Calculated properties

According to DFT (r2SCAN), Li$_{8}$Ag$_{32}$IF$_{39}$ in P4, no. 75 has a magnetic moment of 0.0 μB/atom.

According to DFT (PBEsol), Hf$_{2}$Zr$_{4}$C$_{4}$O$_{3}$ in P2$_{1}$/m, no. 11 has a magnetic moment of 0.0 μB/atom.

According to DFT (PBEsol), Mn15Ni47BeB in Imm2 has a magnetic moment of 1.0 μB/atom.

According to DFT (r2SCAN), MgNb$_{2}$Se$_{4}$ in Pbcn, no. 60 has a magnetic moment of 0.0 μB/atom.